Q: What does r²SCAN give for D022 Ga3Hf (112) (I4/mmm, #139)?
A: The surface formation energy is 1.37 J m⁻².